r2SCAN gives the lanthanum–boron complex (LaHf–BSi) in zircon-type hafnium silicate (charge state 0, Cs symmetry) a mean distance from B to 2 O neighbours (for the defect's B) of 1.375 Å and a net spin moment of 0 μB.